Computed values

| crystal | space group | theory | remark | ΔH_mix relative to Ta₄Ir₅ (I4/mmm) and Nb₄Ir₅ (I4/mmm) [meV per atom] |
|---|---|---|---|---|
| TaNb3Ir5 | Imm2 | r2SCAN+SOC | doubtful: it includes the strain energy of another functional's geometry | -1.886 |